Calculated properties

## Ge1 Si1 Sn2 (space group P3m1, No. 156), +3% [0001] uniaxial strain
PBE results
remark: doubtful
total energy per atom referenced to zero strain: 6.250 meV atom⁻¹

## Mg3ZnO4 (space group Pm-3m), -1.5% uniaxial strain along [111]
rigid-ion Morse (force field) results
total energy per atom referenced to zero strain: 1.778 meV atom⁻¹
σ (uniaxial, tension positive): -4.005 GPa

## Ta5 W3 (space group P2/m, No. 10), sheared by +3% between the [001] and [010] axes
EAM (force field) results
total energy per atom referenced to zero strain: 4.206 meV atom⁻¹
shear stress: 2.619 GPa

## C3 Hf1 Mo1 Ta1 (space group P3̄m1, No. 164), -2.25% [112̄0] uniaxial strain
PET-MAD-S 1.6 (machine-learned potential) results
total energy per atom referenced to zero strain: 5.778 meV atom⁻¹
σ (uniaxial, tension positive): -7.346 GPa

## P4 S5 (space group P2₁/m, No. 11), +1.5% [001] uniaxial strain
rev-vdW-DF2 results
total energy per atom referenced to zero strain: 0.257 meV atom⁻¹
σ (uniaxial, tension positive): 0.292 GPa

## Fe2 Ti1 V1 (space group P4/mmm, No. 123), under biaxial strain of +2% in the (001) plane, other dimensions fixed
MACE-MPA-0 (machine-learned potential) results
total energy per atom referenced to zero strain: 10.34 meV atom⁻¹
average in-plane stress (tensile positive): 6.513 GPa

## MgCdZn2O4 (space group Pm), +3% biaxial strain in the (100) plane
PET-OMat-S (machine-learned potential) results
total energy per atom referenced to zero strain: 6.279 meV atom⁻¹
average in-plane stress (tensile positive): 2.338 GPa

## Co1 Mn1 Ni2 (space group Pmmm, No. 47), under uniaxial strain of +1% in the [100] direction, other dimensions fixed
MEAM (force field) results
total energy per atom referenced to zero strain: 1.014 meV atom⁻¹
σ (uniaxial, tension positive): 2.827 GPa

## Al1 As3 Ga1 In1 (space group P3m1, No. 156), -0.75% [112̄0] uniaxial strain
SevenNet-0 (machine-learned potential) results
total energy per atom referenced to zero strain: 0.289 meV atom⁻¹
σ (uniaxial, tension positive): -0.483 GPa

## Mg1 O3 Zn2 (space group Cm, No. 8), (100) biaxial strain, ε = +3.6%
rigid-ion Morse (force field) results
total energy per atom referenced to zero strain: 16.68 meV atom⁻¹
average in-plane stress (tensile positive): 6.255 GPa

## Mo1 N2 Nb1 (space group P6̄m2, No. 187), sheared by +6.75% between the [0001] and [11̄00] axes
PET-OMat-S (machine-learned potential) results
total energy per atom referenced to zero strain: 36.38 meV atom⁻¹
shear stress: 16.12 GPa

## hexagonal WSi2 (space group P6222), +1.6% biaxial strain in the (0001) plane
PBE results
total energy per atom referenced to zero strain: 8.128 meV atom⁻¹
average in-plane stress (tensile positive): 5.844 GPa

## Al8 As3 P2 Sb3 (space group P3m1, No. 156), under uniaxial strain of +2.4% in the [0001] direction, other dimensions fixed
r²SCAN results
total energy per atom referenced to zero strain: 6.413 meV atom⁻¹
σ (uniaxial, tension positive): 3.424 GPa

## Mo1 S3 Se1 W1 (space group P3m1, No. 156), -3% [0001] uniaxial strain
PET-OMat-S+D3(BJ) (machine-learned potential) results
total energy per atom referenced to zero strain: 3.382 meV atom⁻¹
σ (uniaxial, tension positive): -2.124 GPa

## Ba2 Hf1 Te4 (space group I4/mmm, No. 139), (001) biaxial strain, ε = +1.6%
PET-OMat-S (machine-learned potential) results
total energy per atom referenced to zero strain: 4.070 meV atom⁻¹
average in-plane stress (tensile positive): 1.027 GPa

## In1 N2 Sc1 (space group R3̄m, No. 166), (0001) biaxial strain, ε = -0.75%
PBEsol results
total energy per atom referenced to zero strain: 2.013 meV atom⁻¹
average in-plane stress (tensile positive): -3.388 GPa

## Al6 Ni1 (space group R3̄m, No. 166), (0001) biaxial strain, ε = -2.4%
SevenNet-l3i5 (machine-learned potential) results
total energy per atom referenced to zero strain: 7.769 meV atom⁻¹
average in-plane stress (tensile positive): -3.827 GPa

## SnSiGe2 (space group P3m1), +1.6% biaxial strain in the (0001) plane
PBE results
total energy per atom referenced to zero strain: 4.876 meV atom⁻¹
average in-plane stress (tensile positive): 1.915 GPa

## N2 Si1 Zn1 (space group R3m, No. 160), (0001) biaxial strain, ε = -2.4%
LDA results
total energy per atom referenced to zero strain: 16.32 meV atom⁻¹
average in-plane stress (tensile positive): -11.03 GPa

## S2 W1, 2D form, +4.8% in-plane biaxial strain
GFN1-xTB (tight binding) results
total energy per atom referenced to zero strain: 54.63 meV atom⁻¹
average in-plane stress σ2D (+ tensile, − compressive): 5.612 N/m

## Ga3AlO6 (space group R3), +1.6% biaxial strain in the (0001) plane, other dimensions held
GFN1-xTB (tight binding) results
total energy per atom referenced to zero strain: 5.648 meV atom⁻¹
average in-plane stress (tensile positive): 5.308 GPa

## Hf2 N5 Ti2 Zr1 (space group Cm, No. 8), under biaxial strain of +2.4% in the (010) plane, other dimensions fixed
PBE results
remark: doubtful
total energy per atom referenced to zero strain: 22.77 meV atom⁻¹

## WMoSe4 (space group P-6m2), +2% biaxial strain in the (0001) plane, other dimensions held
rev-vdW-DF2 results
total energy per atom referenced to zero strain: 10.55 meV atom⁻¹
average in-plane stress (tensile positive): 4.100 GPa

## Cu3 Ni3 Sn2 (space group Pmm2, No. 25), under uniaxial strain of +3.6% in the [001] direction, other dimensions fixed
SevenNet-0 (machine-learned potential) results
total energy per atom referenced to zero strain: 8.519 meV atom⁻¹
σ (uniaxial, tension positive): 5.249 GPa

## C7 Ge1 Si8 (space group Pm, No. 6), -0.75% [010] uniaxial strain
PET-OMAD-S (machine-learned potential) results
total energy per atom referenced to zero strain: 0.669 meV atom⁻¹
σ (uniaxial, tension positive): -2.557 GPa

## Cs1 F6 Nb1 (space group R3̄, No. 148), -1.5% [0001] uniaxial strain
MACE-MPA-0 (machine-learned potential) results
remark: doubtful
total energy per atom referenced to zero strain: 0.435 meV atom⁻¹
σ (uniaxial, tension positive): -0.440 GPa

## Si3Sb4 (space group P63/m), +3% uniaxial strain along [1-100], other dimensions held
PET-OMAD-S (machine-learned potential) results
total energy per atom referenced to zero strain: 3.988 meV atom⁻¹
σ (uniaxial, tension positive): 1.365 GPa

## hexagonal InN, (101̄0) biaxial strain, ε = -1%
GFN1-xTB (tight binding) results
total energy per atom referenced to zero strain: 1.391 meV atom⁻¹
average in-plane stress (tensile positive): -1.298 GPa

## alpha-Rh₂O₃, under biaxial strain of +1.5% in the (101̄0) plane, other dimensions fixed
MACE-MPA-0+D3(BJ) (machine-learned potential) results
total energy per atom referenced to zero strain: 7.092 meV atom⁻¹
average in-plane stress (tensile positive): 6.788 GPa

## Hf2ZrSe4Te2 (space group C2/m), +4.5% biaxial strain in the (100) plane
PBE+D3(BJ) results
total energy per atom referenced to zero strain: 21.16 meV atom⁻¹
average in-plane stress (tensile positive): 2.717 GPa

## Sr4HgCdGe2 (space group R-3m), -1% biaxial strain in the (11-20) plane
SevenNet-l3i5 (machine-learned potential) results
total energy per atom referenced to zero strain: 1.004 meV atom⁻¹
average in-plane stress (tensile positive): -0.549 GPa

## Mo1 Se8 W3 (space group Imm2, No. 44), (010) biaxial strain, ε = -4.5%
PET-OMat-S+D3(BJ) (machine-learned potential) results
total energy per atom referenced to zero strain: 59.83 meV atom⁻¹
average in-plane stress (tensile positive): -11.44 GPa